Computed values

chopinite Mg3(PO4)2 (P21/c) by r2SCAN meta-GGA => nearest-neighbour bond length d(P–O) 1.53 angstrom, nearest-neighbour bond length d(Mg–O) 2.00 angstrom
O7Sr3Zr2 (I4/mmm, tetragonal) by r2SCAN meta-GGA => nearest-neighbour bond length d(Zr–O) 2.07 angstrom, nearest-neighbour bond length d(Sr–O) 2.40 angstrom
KCaP3O9 (P-6c2) by r2SCAN meta-GGA => nearest-neighbour bond length d(P–O) 1.49 angstrom, nearest-neighbour bond length d(Ca–O) 2.33 angstrom, nearest-neighbour bond length d(K–O) 2.79 angstrom
melilite-type Be2Dy2GeO7 by r2SCAN meta-GGA => nearest-neighbour bond length d(Be–O) 1.56 angstrom, nearest-neighbour bond length d(Ge–O) 1.74 angstrom, nearest-neighbour bond length d(Dy–O) 2.25 angstrom
Ba3Ho4O9 (R32, rhombohedral) by r2SCAN meta-GGA => nearest-neighbour bond length d(Ho–O) 2.19 angstrom, nearest-neighbour bond length d(Ba–O) 2.66 angstrom
Ba2F6OV (Cc, monoclinic) by r²SCAN+U => nearest-neighbour bond length d(V–O) 1.65 angstrom, nearest-neighbour bond length d(V–F) 1.90 angstrom, nearest-neighbour bond length d(Ba–F) 2.58 angstrom
I2OTa (C2/m, monoclinic) by r²SCAN+rVV10 => nearest-neighbour bond length d(Ta–O) 1.93 angstrom, nearest-neighbour bond length d(Ta–I) 2.77 angstrom
H3NNaO3P (P6_3, hexagonal) by r2SCAN meta-GGA => nearest-neighbour bond length d(N–H) 1.04 angstrom, nearest-neighbour bond length d(P–O) 1.51 angstrom, nearest-neighbour bond length d(Na–O) 2.39 angstrom
Chevrel-phase Mo6S8Tm by r2SCAN meta-GGA => nearest-neighbour bond length d(Mo–S) 2.41 angstrom, nearest-neighbour bond length d(Tm–S) 2.66 angstrom
BaBi2F12 (P-1, triclinic) by r²SCAN+rVV10 => nearest-neighbour bond length d(Bi–F) 1.96 angstrom, nearest-neighbour bond length d(Ba–F) 2.74 angstrom
O7Rb2Se2 (C2/c, monoclinic) by r2SCAN meta-GGA => nearest-neighbour bond length d(Se–O) 1.61 angstrom, nearest-neighbour bond length d(Rb–O) 2.87 angstrom
Ba2InO6Os (Fm-3m, cubic) by r2SCAN meta-GGA => nearest-neighbour bond length d(Os–O) 1.97 angstrom, nearest-neighbour bond length d(In–O) 2.15 angstrom, nearest-neighbour bond length d(Ba–O) 2.91 angstrom
cubanite (CuFe2S3) by r2SCAN meta-GGA => nearest-neighbour bond length d(Fe–S) 2.26 angstrom, nearest-neighbour bond length d(Cu–S) 2.27 angstrom
NiRh2Se4 (C2/m, monoclinic) by r2SCAN meta-GGA => nearest-neighbour bond length d(Rh–Se) 2.45 angstrom, nearest-neighbour bond length d(Ni–Se) 2.53 angstrom
NaMgF3 (Pnma) by r2SCAN meta-GGA => nearest-neighbour bond length d(Mg–F) 1.98 angstrom, nearest-neighbour bond length d(Na–F) 2.27 angstrom
IrLa3O7 (Cmcm, orthorhombic) by r2SCAN meta-GGA => nearest-neighbour bond length d(Ir–O) 1.97 angstrom, nearest-neighbour bond length d(La–O) 2.32 angstrom